DFT results

[HSE06 hybrid DFT] triclinic Hg2B23P10As10Sb5 (space group No. 1), middle dopant–dopant configuration: calculated energy gap between occupied and unoccupied states = 0.096 eV
[MS0] tetragonal Ti4VN4 (space group No. 87), manganese incorporated on the vanadium sublattice (Mn_V), sublattice concentration 1/4: N(E) within ~0.4 eV of EF = 0.362 states/eV per atom, spin polarisation of the electronic states near the Fermi level = -11.25 %, net magnetic moment of the simulation cell (spin only) = 3.335 Bohr magnetons, maximum local spin moment = 2.135 Bohr magnetons
[LAK] CrRh3 (space group Pm-3m): N(E) within ~0.4 eV of EF = 1.126 states/eV per atom, spin polarisation of the electronic states near the Fermi level = 25.19 %, maximum local spin moment = 3.199 Bohr magnetons
[DD-RSH-CAM] rhombohedral SrBi2Al2O7 (space group No. 155), tin incorporated on the bismuth sublattice (Sn_Bi), sublattice concentration 1/8 (remark: doubtful): calculated maximum bandgap in the neighbourhood of the Fermi energy = 3.424 eV
[HSE06 hybrid DFT] cubic Tl2MnBr6 (space group No. 225): maximum local spin moment = 3.442 Bohr magnetons
[DFT (PBEsol)] monoclinic HgZnSSe(010) slab (space group No. 6), 10.1-Å-thick slab: VBM depth below vacuum = 5.63 eV
[SCAN+rVV10] MgCdHgTe3 (space group Cm), (010) surface, 6.9 Å film: calculated bandgap = 1.72 eV
[r2SCAN+D3(BJ)] wolframite-type MgWO4 (space group P2/c), Zn substituting for W, 1 in 4: net magnetic moment of the simulation cell (spin only) = 4 Bohr magnetons, maximum local spin moment = 0.929 Bohr magnetons
[r2SCAN+D3(BJ)] orthorhombic NpI3 (space group No. 63): calculated bandgap = 1.34 eV
[r2SCAN+D3(BJ)] monoclinic HfZr2S3Se3 (space group No. 8), two-dimensional structure, number of layers: 1: formation energy = -1.64 eV/atom
[DFT (PBEsol)] hexagonal Li2S(11-20) slab (space group No. 194), 3.9-Å-thick slab: CBM depth below vacuum = 1.68 eV
[r2SCAN+rVV10] post-perovskite CaIrO3, iron incorporated on the iridium sublattice (Fe_Ir), sublattice concentration 1/6 (remark: doubtful: it includes the strain energy of another functional's geometry): substitution energy = -1.93 eV